Computed values

We ran r²SCAN on CoAg [P-6m2] and found that its density of states N(E) averaged over approximately EF ± 0.2 eV is 0.482 states/eV per atom, its average vF is 5.656 10⁵ m/s, its spin polarisation near the Fermi level is -46.92 % and its maximum site-projected spin moment is 1.999 Bohr magnetons.
When PtCu3 [Pm-3m] is calculated with PBE, the density of states N(E) averaged over approximately EF ± 0.2 eV is 0.435 states/eV per atom and the average vF is 6.007 10⁵ m/s.